At the r²SCAN level, rhombohedral Y3AlTe6 in R-3 shows a ΔHf of -1.34 eV per atom. At the RPA@r2SCAN level, tetragonal PdAuAl2 in P4/mmm shows a ΔHf of -0.60 eV per atom. According to PET-OMat-S (machine-learned potential), SrBaBi in I4/mmm has a ΔHf of -0.71 eV per atom. At the SCAN level, PdNi3B2 in Fmm2 (remark: doubtful: it includes the strain energy of another functional's geometry) shows a ΔHf of -0.18 eV per atom.